formula	space group	case	functional	remark	substitution energy [eV]
Sc5GeTe5	#2	Br(Te) defect (site 3 of 3), 1/15 substitution	LDA	doubtful: it includes the strain energy of another functional's geometry	-0.57